Computed values

KBi2CdO6 (P-1)
functional: r2SCAN+rVV10
density: 5.93 g/cm³
energy above competing phases: 105 meV/atom
cohesive energy: 3.63 eV/atom

tetragonal silver iodide (P4/nmm, No. 129)
functional: r2SCAN+rVV10
density: 6.27 g/cm³
cohesive energy: 2.58 eV/atom
observed: AgI (cubic): density = 5.67 g/cm³; AgI (phase not stated): cohesive energy = 108.3 kcal/mol

CuCrCl4 (P4/mmm)
functional: r2SCAN
density: 2.18 g/cm³
energy above competing phases: 344 meV/atom
cohesive energy: 2.97 eV/atom

F13Fe4 (Cm, No. 8)
functional: r2SCAN+U
density: 3.51 g/cm³
energy above competing phases: 48 meV/atom

Mo2Si6W (Fmmm, No. 69), spin-paired calculation
functional: r2SCAN
density: 7.51 g/cm³
cohesive energy: 5.67 eV/atom
states at Fermi level: 0.066 per eV per atom

ZnMnO2 (P3m1)
functional: r2SCAN+U
density: 5.04 g/cm³
energy above competing phases: 17 meV/atom

Cs6OCl4 (R-3c)
functional: r2SCAN+rVV10
density: 3.86 g/cm³
energy above competing phases: 7 meV/atom
cohesive energy: 3.19 eV/atom

Br2I2Pd (Pbam, No. 55)
functional: rev-vdW-DF2
density: 5.69 g/cm³

B2BaBe2O6 (C2/m, No. 12)
functional: r2SCAN
density: 3.76 g/cm³
cohesive energy: 6.50 eV/atom

Cd2Li3MgP3 (C2/m, No. 12)
functional: r2SCAN
density: 3.57 g/cm³
cohesive energy: 2.73 eV/atom

Na4O5Pu (I4/m, No. 87)
functional: r2SCAN
density: 5.39 g/cm³
cohesive energy: 4.44 eV/atom

F5Li5Ni2O2 (I4/mmm, No. 139)
functional: r2SCAN+U
density: 3.88 g/cm³
energy above competing phases: 32 meV/atom

IrLiNbO6 (P4_2nm, No. 102)
functional: r2SCAN
density: 6.47 g/cm³
cohesive energy: 5.36 eV/atom

Al2Be2CaP4 (P-3m1, No. 164)
functional: r2SCAN
density: 2.41 g/cm³
energy above competing phases: 112 meV/atom
cohesive energy: 4.08 eV/atom

Ba2BeSe2F2 (Ibam)
functional: r2SCAN+rVV10
density: 5.16 g/cm³
energy above competing phases: 109 meV/atom
cohesive energy: 4.99 eV/atom

O6RuScSr2 (I4/m, No. 87)
functional: r2SCAN
density: 5.47 g/cm³
cohesive energy: 5.87 eV/atom